Simulation summary

crystal; space group; system; theory; remark; largest spin moment on one atom [μB]
orthorhombic ordered In₀.₂₅Ga₀.₅Al₀.₂₅P; #25; neutral vacancy on the Al sublattice, calculated in a cell of 32 atoms; DFT (PBEsol); -; 0.131
La2WO6; P21/c; Cl substituting for O (site 2 of 3), 4.17% Cl; r2SCAN+rVV10; doubtful: differences from other cells or methods may come from unequal k-meshes, smearings or other settings; 0.410
TiMnCoGe; F-43m; (110) surface, 4.1 Å film; r2SCAN meta-GGA; doubtful; 3.362
Ba8AgAs5; I-4; neutral Ag-on-As antisite (site 1 of 2), 28-atom cell; r2SCAN50; -; 0.044
Sr15TaO16; Im-3m; -; OFR2; doubtful; 0.109
NiV2O6; Amm2; (010) surface, 10.7 Å film; mBEEF; -; 1.667
Ba3Tb2O5Cl2; I4/mmm; -; TASK; -; 5.825
tetragonal K₂UO₄; #139; neutral vacancy on the K sublattice, calculated in a cell of 35 atoms; PBEsol+U; -; 0.057
monoclinic Ag₂MnCr₂S₆; #12; -; WC; -; 3.178
orthorhombic C₃N; #65; neutral vacancy on the N sublattice, calculated in a cell of 32 atoms; sX-LDA; doubtful: differences from other cells or methods may come from unequal k-meshes, smearings or other settings; 2.044
rhombohedral NiGeO₃; #148; -; r2SCAN meta-GGA; -; 1.683
c-Si; -; substitutional Mo, substitution level 1/54; r2SCAN meta-GGA; doubtful; 1.225
hexagonal VSe₂; #187; -; HSE06+D3; -; 1.211
hexagonal CuF₃; #182; neutral O interstitial defect, calculated in a cell of 24 atoms; DFT-LDA; -; 0.001
hexagonal RbVBr₃ (101̄0); #194; 12.7 Å thick film; DFT (PBEsol); -; 2.469
YInZnS3; Cmcm; neutral Y-on-Zn antisite, 36-atom cell; r2SCAN meta-GGA; -; 0.116